First-principles data

Crystal & Space group & Case & Functional & Density of states within about 0.4 eV of the Fermi level [states/eV per atom] \\
\hline
Ti2CoNiSi2 & Pmn21 & Hf dopant on a Ti site (site 2 of 2), 25% Hf & PBEsol & 0.691 \\